DFT results

DFT-HSE06 gives BaHN [Cmcm] a calculated least direct gap of 2.59 eV and a calculated band gap with spin-orbit coupling of 2.36 eV.

DFT-r2SCAN gives Ba2PdPt [P21/m] a mean Bader charge (Ba) of 1.19 e, a mean Bader charge (Pd) of -1.01 e and a mean Bader charge (Pt) of -1.37 e.

DFT-r2SCAN gives Ca₂CuIrN₂ [Pmmm] a states at the Fermi level per eV per atom of its element (Ca 3d) of 0.069, a states at the Fermi level per eV per atom of its element (Cu 3d) of 0.21, a states at the Fermi level per eV per atom of its element (Ir 5d) of 0.40 and a states at the Fermi level per eV per atom of its element (N 2p) of 0.25.

r2SCAN+rVV10 predicts that AcGaS₄Sr [P2₁/m] has a quadrupole coupling size (Ga) of 7.97 MHz, a highest NQR line (Ga) of 4.58 MHz, a field gradient Vzz (Ac) of -23.4 ×10²¹ V/m² and a field gradient's asymmetry (Ac) of 0.62.

DFT-r2SCAN gives Ir₂Mg₄Sr [P4₂/mnm] a wavelength (dip in reflectance) of 450 nm and a reflectance (dip in reflectance) of 55 %.

DFT-r2SCAN gives Al₂Ca₂Ga₂Sr [R3̄m] a wavelength (dip in reflectance) of 390 nm and a reflectance (dip in reflectance) of 48 %.

DFT-r2SCAN gives CuMg₅Pt₆ [Immm] a volume of 15.1 Å³/atom.

DFT-HSE06 predicts that C₆H₁₆Cl₄MnN₂ [P2₁/m] has a calculated band gap of 5.99 eV.

DFT-r2SCAN predicts that LaPdZn₆ [P4/mmm] has a plasma frequency of 4.67 eV, a rms Fermi velocity of 5.44 ×10⁵ m/s, a resistivity times mean free path of 13.8 ×10⁻¹⁶ Ω m², a lowest plasma frequency of 4.15 eV, a highest plasma frequency of 4.92 eV and a resistivity times mean free path along best axis of 12.2 ×10⁻¹⁶ Ω m².

r2SCAN+rVV10 predicts that HfK₃S₃ [C2/m] has a mean Bader basin volume (K) of 22.8 Å³, a mean Bader basin volume (Hf) of 19.7 Å³ and a mean Bader basin volume (S) of 39.8 Å³.

DFT-r2SCAN predicts that Na2Pd3S4 [Fddd] has an electrons per atom (filled shells, Pd 4d) of 8.9, a band centre from the valence band top (filled shells, Pd 4d) of -2.94 eV, an electrons per atom (filled shells, S 3p) of 4.6 and a band centre from the valence band top (filled shells, S 3p) of -3.34 eV.

r2SCAN+rVV10 gives Rb3Bi3US8 [R-3m] an energy above hull of 3 meV/atom, a cohesive energy of 3.82 eV/atom, a density of 5.09 g/cm³ and a formation energy with spin-orbit coupling of -1.034 eV/atom.

DFT-r2SCAN gives Ir₃Re [P6₃/mmc] an energy of formation of -0.14 eV/atom.

r2SCAN+rVV10 predicts that Mn₂S₆Ti [C2/m] has an elastic constant (C46) of 23.1 GPa.

DFT-HSE06 predicts that CsMn(HSO₄)(SO₄)·2H₂O [P1] has a calculated least direct gap of 5.75 eV.

r2SCAN+rVV10 predicts that CaLa4Y3Se8 [R-3m] has a volume of 26.0 Å³/atom.